Calculated properties

Dy2Ir3Ge5 (Ibam) by r2SCAN -> DOS at the Fermi level (SOC included) 0.33 per eV per atom
Pb2PdF6 (Cmce) by r2SCAN shifted to the HSE06 gap -> zero-frequency electronic refractive index 1.77, ion-clamped dielectric constant 3.12, n(589 nm) 1.80, Δn (long-wavelength limit) 0.030, birefringence Δn at 589 nm 0.032, νd 36
Mo2CoRh5 (Amm2) by r2SCAN -> E_form -0.20 eV per atom
Ta5Cu4Si4 (I4/m) by r2SCAN -> resistivity–mean free path product along the worst axis 31.7 ×10⁻¹⁶ Ω m²
RhAsP (P21/c) by HSE06 -> theoretical direct gap Eg^dir 1.00 eV, theoretical electronic band gap Eg with SOC included 0.90 eV
Zr2Co3Sn (P63/mmc) by r2SCAN -> interband contribution to ε2 at 3 eV 15, interband contribution to ε2 at 5 eV 8.8
HgBeSe2 (P-4m2) by r2SCAN shifted to the HSE06 gap -> ordinary refractive index at 589 nm 3.00, refractive index along the c axis at 589 nm 3.19
CsZrBS4 (P21/m) by r2SCAN -> electron effective mass for density of states calculations 1.9 m_e, conduction band effective density of states Nc at 300 K 6.7e+19 cm^-3, ΔE to next CB 0.32 eV, effective mass (holes) 0.99 m_e, effective hole mass for density of states calculations 3.8 m_e, 300 K effective density of valence-band states NV 1.9e+20 cm^-3